{"compound": "TiW", "space_group": "P2_1/m", "system": "biaxially strained by +1% in the (001) plane", "method": "EAM (force field)", "remark": "without LO-TO splitting", "maximum zone-center phonon frequency (no LO-TO splitting) [cm⁻¹]": 300}
{"compound": "Cu2V4O11", "space_group": "C2/m", "method": "PBE+U", "net magnetization [μ_B/atom]": 0.00}
{"compound": "SnC", "space_group": "P6_3mc", "system": "biaxially strained by +1% in the (0001) plane", "method": "LDA", "electron band mass [m_0]": 0.09}
{"compound": "chalcopyrite LiInTe2", "space_group": "I-42d", "system": "biaxially strained by +3% in the (001) plane", "method": "PBE", "energy relative to the unstrained structure [meV atom⁻¹]": 4.305, "mean in-plane stress σ_∥ (positive = tensile) [GPa]": 0.717}